{"formula": "Gd3NOSe2 (20-1) surface", "sg": "C2/m, monoclinic", "case": "outermost layer O, subsurface Gd, from the bulk band edges", "xc": "hybrid DFT (HSE06)", "EA [eV]": 2.66}
{"formula": "CdHg2S2Se (110) surface", "sg": "Cmc21, orthorhombic", "case": "outermost layer Hg2S2, subsurface HgCdSeS, from the bulk band edges", "xc": "r2SCAN+rVV10", "EA [eV]": 4.99}
{"formula": "intermetallic Ti2Pd2InBi (101) surface", "sg": "I-42d, tetragonal", "case": "outermost layer TiBi, subsurface Pd and TiIn, from the bulk band edges", "xc": "DFT (r2SCAN)", "EA [eV]": 3.76}
{"formula": "Ba4Zr3TiO12", "sg": "P4/mmm", "case": "(100) surface, ending in Zr3TiO8 over Ba4O4, from the bulk band edges", "xc": "DFT (r2SCAN)", "EA [eV]": 3.80}
{"formula": "O4SiTi (110) surface", "sg": "F-43m, cubic", "case": "outermost layer O, subsurface TiSiO2, from the bulk band edges", "xc": "hybrid DFT (HSE06)", "EA [eV]": 4.29}
{"formula": "AsSSc (101) surface", "sg": "Pnma, orthorhombic", "case": "outermost layer Sc, subsurface S, from the bulk band edges", "xc": "DFT (r2SCAN)", "EA [eV]": 4.03}
{"formula": "CaIn2As2 (calcium indium arsenide)", "sg": "R-3m, rhombohedral", "case": "(0001) surface plane, outermost layer In, subsurface As, from the bulk band edges", "xc": "hybrid DFT (HSE06)", "EA [eV]": 3.68}
{"formula": "SrAl2O4 (strontium aluminum oxide)", "sg": "P21, monoclinic", "case": "(001) surface plane, outermost layer O, subsurface Al, from the bulk band edges", "xc": "hybrid DFT (HSE06)", "EA [eV]": 2.59}
{"formula": "geikielite (MgO3Ti)", "case": "(10-14) surface plane, outermost layer O, subsurface 2 O, from the bulk band edges", "xc": "hybrid DFT (HSE06)", "EA [eV]": 3.10}
{"formula": "K2CdCr2O8·2H2O", "sg": "P-1", "case": "(110) surface, ending in O over O and H, from the bulk band edges", "xc": "hybrid DFT (HSE06)", "EA [eV]": 3.93}
{"formula": "K2RuCl6 (potassium ruthenium chloride)", "sg": "C2/m, monoclinic", "case": "(11-1) surface plane, outermost layer KCl2, subsurface Cl, from the bulk band edges", "xc": "hybrid DFT (HSE06)", "EA [eV]": 5.13}
{"formula": "Bi3ScS6 (bismuth scandium sulfide)", "sg": "R-3, rhombohedral", "case": "(14-50) surface plane, outermost layer 3 S, subsurface Bi2S, from the bulk band edges", "xc": "hybrid DFT (HSE06)", "EA [eV]": 3.58}
{"formula": "ordered FeSe1.5S0.5 (001) surface", "sg": "Pm, monoclinic", "case": "outermost layer Se, subsurface Fe and Se, from the bulk band edges", "xc": "hybrid DFT (HSE06)", "EA [eV]": 3.66}
{"formula": "stannite Cu2HgGeS4", "sg": "I-42m", "case": "(101) surface, ending in half a plane of Hg over S, from the bulk band edges", "xc": "hybrid DFT (HSE06)", "EA [eV]": 4.41}
{"formula": "Rb2UO2Cl4·2H2O (1-10) surface", "sg": "P-1, triclinic", "case": "outermost layer O, subsurface H, from the bulk band edges", "xc": "hybrid DFT (HSE06)", "EA [eV]": 3.65}
{"formula": "Sr3Lu2O6 (strontium lutetium oxide)", "sg": "I4/mmm, tetragonal", "case": "(103) surface plane, outermost layer Sr, subsurface 2 O, from the bulk band edges", "xc": "hybrid DFT (HSE06)", "EA [eV]": -0.17}